Simulation summary

| formula | functional | ΔE vs. initial structure [eV] |
|---|---|---|
| Si: silicon with 1 Ga, 1 N and 2 H added, and 1 Si removed, structure ee28ef | r²SCAN | -3.45 |